hydroxylated (101) face of α-cristobalite SiO2 with 4.9 OH nm⁻² present as single silanols, band of the bend of OH bonded to Hf and Si (one mode per cell) at the reacting site after the step B-O-H* + HfCl4 → B-O-HfCl3* + HCl (earlier: BCl3 binds at O-H and loses Cl as HCl, then H2O replaces the grafted group's Cl with OH, releasing HCl (twice)), A_cell = 1.6 nm²
functional: PBEsol
remark: not checked against measurements; the product may have lower forms
IIR per cell (E ⊥ surface): 300 km/mol